Formula & Space group & Functional & Result & measured \\
\hline
beta-BiFeO$_3$ & Pnma & HSE06 & calculated minimum direct energy gap 3.00 eV & - \\
Pb$_3$CdSe$_4$ & R$\bar{3}$m & HSE06 & calculated minimum direct energy gap 0.89 eV; calculated band gap in the presence of spin-orbit coupling 0.46 eV & - \\
MnCrF$_5$ & C2/c & HSE06 & calculated minimum direct energy gap 4.40 eV; ρ 3.67 g/cm^3; formation energy ΔE$_{cp}$ relative to the most competing phases 11 meV atom⁻¹ & MnCrF5 (orthorhombic): density 3.72 g/cm³ \\
CsTe$_4$ & P2$_1$/c & HSEsol & calculated minimum direct energy gap 0.90 eV; calculated band gap in the presence of spin-orbit coupling 0.76 eV; ρ 5.37 g/cm^3; formation energy ΔE$_{cp}$ relative to the most competing phases -5 meV atom⁻¹ & - \\
Cu2ZnSiS4 & Pmn21 & r2SCANh & calculated minimum direct energy gap 2.53 eV; ρ 4.03 g/cm^3; formation energy ΔE$_{cp}$ relative to the most competing phases -22 meV atom⁻¹ & smallest direct gap 3.39 eV (wurtz-stannite, single crystal, E perpendicular to c, extrapolated to 0 K, piezoreflectance), density 3.94 g/cm³ (orthorhombic wurtz-stannite, observed) \\
beta-SnB$_4$O$_7$ & - & HSE06 & calculated minimum direct energy gap 5.42 eV; ρ 4.45 g/cm^3; formation energy ΔE$_{cp}$ relative to the most competing phases 10 meV atom⁻¹ & density 4.44 g/cm³ (β, calculated from X-ray cell) \\
InAsTe$_3$ & P2$_1$/c & HSE06 & calculated minimum direct energy gap 1.61 eV; calculated band gap in the presence of spin-orbit coupling 1.41 eV; ρ 4.93 g/cm^3; formation energy ΔE$_{cp}$ relative to the most competing phases 100 meV atom⁻¹ & - \\
hexagonal antiperovskite Ba$_3$SbN & P6$_3$/mmc & HSE06 & calculated minimum direct energy gap 1.42 eV & - \\